Calculated properties

When the reaction Ru(EtCp)(dmpd)* → Ru(CH3C(CH2)CHC(CH2)CH2)(EtCp)* + H* on Ru(10-15) (dmpd: 2,4-dimethylpentadienyl) is calculated with harmonic transition-state theory on optB88-vdW//rev-vdW-DF2 (remark: the same calculation in rev-vdW-DF2 missed its lab check on barriers; the barrier may be far too high, as the path may not begin at the reactant's lowest pose), the log₁₀ of the forward rate constant k_f (s⁻¹) at 200 °C is 1.3, the log₁₀ of the forward rate constant k_f (s⁻¹) at 300 °C is 3.3, the log₁₀ of the forward rate constant k_f (s⁻¹) at 400 °C is 4.8, the log10 of the reverse rate coefficient in s⁻¹ per surface site at 300 °C, for unit coverages of the reacting species is -8.7 and the log10 of the reaction probability per incident gas molecule at 300 °C is 0.0.
We ran harmonic transition-state theory on rev-vdW-DF2 on the reaction SiHOC(CH3)(CHC(CH3)(O))* → acac* + SiH* on Mo(110) (acac: acetylacetonate) (remark: this method missed its lab check on barriers) and found that its log₁₀ of the forward rate constant k_f (s⁻¹) at 200 °C is 12.6, its log₁₀ of the forward rate constant k_f (s⁻¹) at 300 °C is 12.6, its log₁₀ of the forward rate constant k_f (s⁻¹) at 400 °C is 12.7 and its log10 of the reverse rate coefficient in s⁻¹ per surface site at 300 °C, for unit coverages of the reacting species is 5.4.